formula  space group  case  functional  remark  result  experiment
HfO$_6$Sb$_2$Sr  No. 146  -  HSE06 hybrid DFT  -  cell volume per atom 18.4 Å³/atom  -
HfWS2Te2  P-6m2  -  rVV10  -  bulk modulus B$_0$ 43 GPa  -
Al$_2$CoPt  No. 4  -  PET-OMat-S (machine-learned potential)  -  aggregate shear-wave velocity V$_S$ 2.752 km/s; θ$_D$^el 384.4 K  -
AlIn$_2$Pd$_9$  No. 71  +1.6% biaxial strain in the (001) plane  r2SCAN meta-GGA  -  mean density of states in a window of roughly ±0.4 eV centred on E$_F$ 0.478 states/eV per atom; energy relative to the unstrained structure 3.809 meV atom⁻¹; mean in-plane stress σ$_∥$ (positive = tensile) 2.231 GPa  -
GaMo$_6$Sb  No. 200  -  DFT-LDA  -  ΔH$_f$ -0.08 eV per atom  -
BeCl$_4$Li$_2$  No. 121  -  r2SCAN+SOC  doubtful  orientationally averaged effective hole mass (harmonic average) 3.120 m₀  -
CdS$_5$Zn$_4$  No. 119  -  HSE06 hybrid DFT  doubtful: it includes the strain energy of another functional's geometry  ΔH$_f$ -0.93 eV per atom  -
Ga$_3$InSTe$_3$  No. 156  +2% biaxial strain in the (0001) plane  PET-OMAD-S+D3(BJ) (machine-learned potential)  -  energy relative to the unstrained structure 5.908 meV atom⁻¹; mean in-plane stress σ$_∥$ (positive = tensile) 1.682 GPa  -
CsO$_2$Sc  No. 129  -  vdW-DF-cx  -  cell volume per atom 18.7 Å³/atom  -
H$_4$LiNa$_3$  No. 221  -  GGA-PBEsol  -  aggregate shear-wave velocity V$_S$ 4.172 km/s; θ$_D$^el 588.0 K  -
S$_4$Sc$_2$Sn  No. 12  -  PET-OMat-S (machine-learned potential)  -  bulk modulus B$_0$ 53 GPa  -
Ga2Al5As7  R3m  -  PET-OMat-S+D3(BJ) (machine-learned potential)  without LO-TO splitting  highest phonon wavenumber at q = 0 (without LO–TO splitting) 387 cm-1  -
cubic BZO  -  -  r2SCAN+D3(BJ)-ATM  -  ε(0) 51.6  static permittivity 40 (perovskite, ceramic)
AsCuNa$_2$  No. 63  +2% uniaxial strain along [001]  r2SCAN meta-GGA  -  energy relative to the unstrained structure 1.241 meV atom⁻¹; uniaxial stress σ (positive in tension) 0.935 GPa  -
C$_3$N$_6$Y$_2$  No. 12  -  r2SCAN meta-GGA  without LO-TO splitting  highest phonon wavenumber at q = 0 (without LO–TO splitting) 2105 cm-1  -
GaHf$_2$N  No. 194  +1.5% uniaxial strain along [1-100], other dimensions held  r2SCAN meta-GGA  doubtful  mean density of states in a window of roughly ±0.2 eV centred on E$_F$ 0.292 states/eV per atom  -
O$_3$Pt$_2$S$_3$Si$_2$  No. 8  -  DFT-LDA  -  calculated band-gap energy 1.16 eV  -
GeSi$_5$  No. 156  -0.75% biaxial strain in the (0001) plane  SCAN+rVV10  -  calculated minimum direct band gap 1.923 eV  -
alpha-magnesium sulphate  -  -  r2SCAN meta-GGA  doubtful: two programs disagree under PBEsol  isotropic average of the lattice thermal conductivity tensor at 300 K 6.038 W m⁻¹ K⁻¹; mean phonon thermal conductivity κ$_{ph}$ at 300 K, excluding phonon-isotope scattering 6.079 W m⁻¹ K⁻¹  -
PoSe$_4$Te  No. 10  -  r2SCAN+D3(BJ)  without LO-TO splitting  highest phonon wavenumber at q = 0 (without LO–TO splitting) 215 cm-1  -
TlScF6  R-3  -  HSE06 hybrid DFT  doubtful: two programs disagree under PBEsol  cell parameter a 5.780 angstrom  -
Al$_2$NbRh  No. 123  -  SCAN  -  calculated band-gap energy 0.00 eV  -
AsSiTe$_2$Ti$_2$  No. 115  -  r2SCAN meta-GGA  doubtful: it includes the strain energy of another functional's geometry  ΔH$_f$ -0.71 eV per atom  -
Ta2CrIr  P4/mmm  -  HSE06 hybrid DFT  -  cell volume per atom 15.2 Å³/atom  -
LaNi$_4$Zn  No. 65  on the lattice of LaPd4Zn  r2SCAN meta-GGA  -  mean NN distance 2.646 angstrom; Ni-site bond distance averaged over the first neighbor shell 2.809 angstrom  -
AgAsSe  No. 62  on the lattice of AgSbSe  r2SCAN meta-GGA  -  mean NN distance 2.504 angstrom; average distance from the As site to its 4 nearest neighbors 2.628 angstrom  -
Au$_2$Cu$_9$Pt  No. 164  -  MACE-MPA-0 (machine-learned potential)  -  cell volume per atom 13.4 Å³/atom  -
CdO$_5$SiSn  No. 15  at 4 GPa  r2SCAN meta-GGA  -  minimum optical phonon frequency ω$_{min}$ at the Γ point (imaginary modes negative) 19.73 cm-1  -
MgIn2Te4  P-42m  -  LDA (VWN)  -  calculated minimum direct band gap 0.685 eV  -
Cs$_2$MoO$_2$S$_2$  No. 15  -2.4% biaxial strain in the (001) plane  r2SCAN+D3(BJ)  -  calculated minimum direct band gap 2.638 eV  -
AuPdPtSn$_2$  No. 156  -  PET-OMat-S (machine-learned potential)  -  cell volume per atom 20.2 Å³/atom  -
AgCs$_2$LiO$_4$Th  No. 8  -  mTASK  doubtful  orientationally averaged effective hole mass (harmonic average) 2.732 m₀  -